Calculated properties

formula  space group  functional  remark  result
WGeSi  I4mm  PBE  -  elastic constant C13 95.44 GPa; elastic constant C33 423.6 GPa; elastic constant C44 166.2 GPa
YSc₂InN₄  I4̄m2  PBEsol  -  elastic constant C13 114.1 GPa; elastic constant C33 346.7 GPa; elastic constant C44 134.6 GPa
Y2ScInN4  R-3m  LDA  -  elastic constant C13 105.0 GPa; elastic constant C33 357.0 GPa; elastic constant C44 100.5 GPa; Poisson's ratio (Hill average) 0.253; longitudinal speed of sound in a polycrystal 7.348 km/s; transverse speed of sound in a polycrystal 4.225 km/s
TaNbN₂  P6̄m2  PBEsol  -  elastic constant C13 187.3 GPa; elastic constant C33 674.0 GPa; elastic constant C44 221.0 GPa
In₂SeS  P6₃mc  PBE+D3(BJ)  -  elastic constant C13 12.95 GPa; elastic constant C33 37.15 GPa; elastic constant C44 8.77 GPa
ZnSiN₂  P3m1  optB88-vdW  -  elastic constant C13 73.79 GPa; elastic constant C33 374.7 GPa; elastic constant C44 69.72 GPa
YLuV₂O₈  I4̄m2  PBE  -  elastic constant C13 85.11 GPa; elastic constant C33 297.4 GPa; elastic constant C44 45.18 GPa
SnSi₅C₆  P3m1  PBE  -  elastic constant C13 57.17 GPa; elastic constant C33 479.0 GPa; elastic constant C44 132.1 GPa
TiMoN₂  P3̄m1  PBE  -  elastic constant C13 170.0 GPa; elastic constant C33 747.1 GPa; elastic constant C44 247.1 GPa
Y₂Ni₂SiTe  R3m  LDA  -  elastic constant C13 76.91 GPa; elastic constant C33 151.8 GPa; elastic constant C44 66.40 GPa; Poisson's ratio (Hill average) 0.280; longitudinal speed of sound in a polycrystal 5.171 km/s; transverse speed of sound in a polycrystal 2.857 km/s
Ga₄AlAs₅  Cm  PBEsol  doubtful: it relaxed to a cell whose proportions differ from the given one's by over 8%  elastic constant C13 35.97 GPa; elastic constant C33 141.5 GPa; elastic constant C44 36.56 GPa; Poisson's ratio (Hill average) 0.257; Vickers hardness (empirical estimate) 6.240 GPa; longitudinal speed of sound in a polycrystal 5.073 km/s